First-principles data

V_O near the interface of SiO2 on Si0.75Ge0.25(110), Si0.75Ge0.25 lattice-matched in plane to Si, interface 1, depth 0.3 Å into a-SiO2, 2 silicon neighbors | DFT-HSE06 (remark: one site in one model; one charge is only metastable; includes a wider rearrangement of the stack; this method missed its lab check) | ε(0/-2) − E_VBM, a-SiO2: 5.60 eV | E_CBM(a-SiO2) − ε(0/-2): 1.87 eV | thermodynamic charge-state transition energy (-1/-2) from the valence band top of Si0.75Ge0.25: 0.96 eV | trap level (-1/-2) below E_C of Si0.75Ge0.25: -0.07 eV | ε(-1/-2) − E_VBM, a-SiO2: 4.77 eV | E_CBM(a-SiO2) − ε(-1/-2): 2.70 eV